Calculated properties

InGaZnO4 in the amorphous phase, Zn atom (bonded to 4 O; 3.48 Å from the defect) at an O vacancy holding one H (charge +1; as H on metal; the missing O was bonded to 3 In; nearest metals In at 2.0 Å, In at 2.1 Å, In at 2.3 Å, Zn at 3.1 Å and In at 3.1 Å)
functional: r²SCAN
remark: not checked against measurements; a learned potential made the glass; without the cell's charged background, about 0.2 eV higher per unit of positive charge; with the core hole its sign may differ
initial-state ΔBE(Zn 1s) vs. the Zn mean in the defect-free film: 0.41 eV
Zn 1s BE shift (initial state only, same atom, defective minus pristine): -0.07 eV